Computed values

CoCp2 adsorbed on aminated monoclinic HfO2(001), with 3.8 bridging NH2 and 3.8 bridging OH per nm², molecular adsorption, coverage 0.95 nm⁻² by r2SCAN+rVV10 (remark: the surface is metastable, as it has a lower form) -> shortest bond from adsorbate H to surface Hf 2.74 angstrom, maximum change in Co–C bond length upon adsorption 0.037 angstrom, maximum adsorption-induced C–C bond length change 0.015 angstrom